O interstitial near the interfaces of HfO2 on SiO2 on Si(001), 0.1 Å into the amorphous SiO2 from interface 2, the first interface of SiO2 with HfO2, bonded to 1 Hf + 1 O + 1 Si at charge 0, bonded to 1 Hf + 1 Si at charge -2 by hybrid DFT (HSE06) (remark: one site in one model; shallow levels aren't counted; the defect moves or rebonds away from this site; its depth differs with its charge) => single stable charge state over the full range of EF in the Si gap -2 e
SiCl2F2 adsorbed on Ru/Si-terminated CsCl-type RuSi(110) precovered with 12.3 F per nm², 0.97 nm² cell by rev-vdW-DF2 (remark: the surface itself rearranges; the layer rearranges into a lower form than its reference; the layer has a lower arrangement that the search missed; may include a further rebuilding of the surface) => max. F-Si bond length (adsorbate) 1.60 Å, max. Si-Cl bond length (adsorbate) 2.02 Å
α-Al2O3 (R-3c), C on O's site next to F on O's site, charge +1, spin 1, about C1 symmetry, nucleus: Al with 4 O at 1.80 to 1.91 Å, 1 F at 1.97 Å and 1 C at 2.09 Å, 2.09 Å from the atom with the most spin by DD-PBE0 on HSE06 geometries (remark: the ground state is unsure; the isotropic part lacks core polarization) => ²⁷Al Fermi contact coupling A_iso 44.7 MHz, b(²⁷Al) = (A∥ − A_iso)/2 7.42 MHz
F_O defect in amorphous InGaZnO4, at an O site originally bonded to Ga at 1.85 Å, Zn at 2.05 Å, In at 2.16 Å, In at 2.55 Å by DD-PBE0 (remark: a learned potential made the glass; not checked against measurements; one site in one model) => Fermi level, counted upwards from the conduction band minimum, at which the ion takes two electrons and parts into a neutral O vacancy and a distant ion (charge +1) 0.23 eV
non-crystalline In–Ga–Zn oxide with [In]:[Ga]:[Zn] = 2:1:2, O atom (bonded to 3 In and 1 Ga; 2.83 Å from the defect) at an O vacancy (charge +2; the missing O was bonded to 2 In, 1 Ga and 1 Zn; nearest metals Ga at 1.6 Å, Zn at 2.1 Å, In at 2.6 Å, In at 2.8 Å and Zn at 3.4 Å) by LAK on r2SCAN geometries (remark: such values missed their lab check; a learned potential made the glass) => electric quadrupole coupling constant C_Q of the O-17 nucleus -0.86 MHz
reactant complex (RC) for the ligand-exchange reaction TiHBr3 + AlH3 → TiH2Br2 + AlH2Br in the gas phase, singlet by r2SCAN-D4//ωB97X-D3(BJ) (remark: not checked against measurements) => enthalpy relative to the separated reactants at 298 K -142.3 kJ/mol
bare Cu2O(111), Ga atom (in C4H10Ga; bonded to 2 C, and to 2 O of the surface) of reacted GaEt3 (split into C4H10Ga (on O) and C2H5CuO (with CuO from the slab, with no bond to the surface)), coverage 0.81 per nm² by r2SCAN on r2SCAN+rVV10 geometries (remark: another termination may be more stable; the surface is metastable, as it has a lower form; includes a rearrangement of the slab; other products may be lower) => Bader atomic charge q(Ga) in the electronic ground state 1.44 e, Ga Bader charge (core-hole state, incl. hole charge) 1.73 e, Bader electrons gained by the adsorbate upon core-hole creation (overestimates the charge transfer) 0.25
clean (100)-oriented TiN surface, surface Ti atom (bonded to 5 N, and to N of the adsorbate; 0.1 Å below the adsorbate-free surface's top heavy atom) beside the adsorbed product of the step SiH2(NHtBu)2 → SiH2(NHtBu)* + NHtBu*, coverage 0.86 per nm² by PBEsol ΔSCF on r2SCAN+rVV10 geometries (remark: its lab check passed, but had no case like this; the program warned about the relaxation's electronic state; the product may have lower forms) => Ti 2p3/2 binding energy shift relative to the substrate peak -0.02 eV
gaseous CF2Br, name: bromodifluoromethyl radical by binary-encounter-Bethe (BEB) theory on G0W0 levels//ωB97X-D3(BJ) (remark: not checked against measurements) => 70 eV total electron ionisation (EI) cross-section 7.59 Å², 100 eV total electron ionisation (EI) cross-section 7.66 Å², 200 eV total electron ionisation (EI) cross-section 6.45 Å², 500 eV total electron ionisation (EI) cross-section 4.00 Å², 1000 eV total electron ionisation (EI) cross-section 2.48 Å²
clean InP(001)-2×4 with mixed dimers, reaction As(CH3)3(g) → As(CH3)2* + CH3* (dissociative adsorption; As(CH3)2 goes to the P atom and CH3 to the In atom) at the two atoms of one dimer (bare In and bare P), 2.77 nm² cell by r2SCAN+rVV10 (remark: this method missed its lab check on barriers) => activation energy from the adsorbed state 1.93 eV, energy of the transition state with respect to the infinitely separated reactants 1.02 eV, energy barrier in the reverse direction 1.93 eV
SiGe cluster model SiH(GeH3)2-GeH3 at the first transition state of its NH3-facilitated Si–Ge hydrolysis in water, 3 further explicit waters, etchant at 1 mol/L, direct path with no adduct; at this point: Si-O forms, Si-Ge breaks and H transfer by ωB97M-V/SMD//B3LYP-D4 => Wiberg bond order between the central Si and the leaving Ge 0.72, net atomic charge of the silicon centre from intrinsic atomic orbitals 0.43 e, intrinsic atomic orbital (IAO) charge of the departing germanium 0.00 e, Si-O Wiberg bond order (forming bond) 0.33
amorphous SiO2 with 4.1 OH per nm², C atom (in CH5OSi; bonded to 3 H and Si) of the adsorbed product of the step O-SiHMe(OEt)* + H2O → O-SiHMe(OH)* + EtOH (earlier: SiHMe(OEt)2 binds at O-H and loses OEt as EtOH), coverage 0.69 per nm² by HSE06 ΔSCF on r2SCAN+rVV10 geometries (remark: its lab check passed, but had no case like this; one small patch, and a learned potential made the glass; the surface is metastable, as it has a lower form; the product may have lower forms) => C 1s binding energy (referenced to the vacuum level of the adsorbate-free surface, calibrated to one measured line) 290.16 eV
first transition state in the aqueous cleavage of the Ga-N bond of Ga(OH)F(H2O)-NHGa(OH)2(H2O) (a cluster model of GaN) by H2O2 (keeping its O-O bond), 3 further explicit waters, etchant at 1 mol/L, a path on which the metal first binds the new group; at this point: Ga-O forms and H transfer by B3LYP-D4/C-PCM => Ga-N bond distance (bond to the leaving group) 1.975 Å, magnitude of the imaginary vibrational frequency 78 1/cm, length of the partially formed Ga-O bond 2.188 Å, angle between the incoming and leaving groups at the reaction center 89 degrees
CH3CH(CH2)CH3 elimination from Al(CH3CH(CH2)CH3)3* to Al(CH3CH(CH2)CH3)2* + CH3CH(CH2)CH3* on Al/Ni-terminated NiAl(110) with a Cl precoverage of 6.1 per nm², 1.64 nm² cell by rev-vdW-DF2 (remark: this method missed its lab check on clean surfaces' barriers; the saddle has no imaginary mode on a rigid slab; the layer rearranges into a higher form than its reference, and a lower one may exist; the search may have missed a lower arrangement of the layer; the saddle is mainly another motion than the bond's breaking; it binds differently on the clean surface) => ETS(covered) − ETS(clean), both relative to the gas phase 0.48 eV
wurtzite AlN (P6_3mc, No. 186), aluminum-site vacancy next to aluminum-site zirconium, charge +1, spin 3/2, about Cs symmetry, nucleus: Al with 4 N at 1.88 to 1.89 Å, 1.89 Å from the atom with the most spin, mean of 2 alike by hybrid DFT (HSE06) (remark: the ground state is unsure) => aluminum-27 nuclear quadrupole coupling eQV_zz/h 4.10 MHz, asymmetry parameter of the electric-field-gradient (EFG) tensor 0.23, ∫(ρ↑ − ρ↓) dV over the atom's Voronoi cell 0.003 electrons, l = 0 projected spin population in the atom's PAW sphere -0.003 electrons, p contribution to the site's PAW-sphere spin magnetisation -0.004 electrons, d contribution to the site's PAW-sphere spin magnetisation 0.005 electrons
aqueous cleavage of the Sn-O bond of Sn(CH3)(OH)2-OSn(OH)2CH3 (a cluster model of a tin-oxo resist) by acetic acid, 3 further explicit waters, etchant at 1 mol/L, a path on which the metal first binds the new group by PBE0-D3(BJ)/SMD//B3LYP-D4 (remark: this method missed its lab check; rough, as its top isn't a saddle; the metal has fewer neighbors than in many solids, so may react far more easily than its film; the metal may hold too few waters; ωB97M-V's barriers on metals are below measured ones; forms with a further bridge, which can be much lower, were left out) => free energy of activation ΔG_act (25 °C, max. rise from reactants or any prior minimum) 29.4 kJ/mol, decadic logarithm of the Eyring–Polanyi rate per bond in s⁻¹ at 25 °C with etchant at 1 mol dm⁻³ 7.6